Rh-Co-Cu-Al compound RhCoCu2Al6 [P3m1], neutral cobalt on the aluminum site (next to 6 Al, 4 Cu and 1 Rh), 30 atoms per supercell, pure elements as reference by r2SCAN+rVV10 => ΔE$_{f}$ 1.49 eV
W-Ir-Rh-Al compound W$_{2}$Ir$_{3}$RhAl$_{2}$ [I4mm] by PET-MAD-S 1.6 (machine-learned potential) => transverse acoustic velocity v$_{T}$ in polycrystalline form 2.998 km/s, Debye characteristic temperature from elastic data 408.8 K
PGO (Pb$_{5}$Ge$_{3}$O$_{11}$) [P3], point defect Sb$_{Pb}$ (site 7 of 9), substitution level 1/15 by PBEsol => substitutional energy 1.74 eV
HfTi$_{5}$V$_{2}$N$_{4}$ (hafnium titanium vanadium nitride) [Pm], point defect Vac$_{Ti}^{×}$ (site 3 of 5), 36-site supercell by HSE06 => electronic density of states near the Fermi level (within about 0.4 eV) 0.392 states/eV per atom
CdSb$_{6}$S$_{8}$I$_{4}$ [P$\bar{1}$], point defect V$_{Sb}^{×}$ (site 2 of 3), 38-atom host supercell, chemical potentials taken from the elemental phases by optPBE-vdW (remark: doubtful: it includes the strain energy of another functional's geometry) => ΔE$_{f}$ 2.43 eV
Fr-Bi compound Fr$_{3}$Bi [Fm$\bar{3}$m], (110) slab, 6.6 Å thin film by PBEsol (remark: doubtful) => electronic density of states near the Fermi level (within about 0.2 eV) 0.801 states/eV per atom
Ag-Cu-In compound Ag$_{3}$CuIn$_{8}$ [P422], point defect V$_{In}^{×}$, 24-site supercell by r2SCAN => average outward displacement of the defect's nearest neighbors -0.039 Å, largest displacement magnitude among host-lattice atoms 0.271 Å
In$_{2}$Te (indium telluride) [C2/m], (100) slab, 12.5 Å thin film by LDA => electronic density of states near the Fermi level (within about 0.2 eV) 0.244 states/eV per atom
2H-niobium(IV) telluride, 2D form, 1L by HISS => electronic density of states near the Fermi level (within about 0.2 eV) 0.797 states/eV per atom
MgTi$_{5}$N$_{6}$ (magnesium titanium nitride) [C2/m] by HSE06 (remark: doubtful: it includes the strain energy of another functional's geometry) => formation enthalpy -1.72 eV atom⁻¹
MgNb2S4 [Pnnm] by PBEsol => bulk modulus K 92 GPa
Mn2ZrWO8 [Cmmm], (010) surface, 10.5 Å film by PBEsol (remark: not the ground state) => net magnetic moment μ 0.67 μB/atom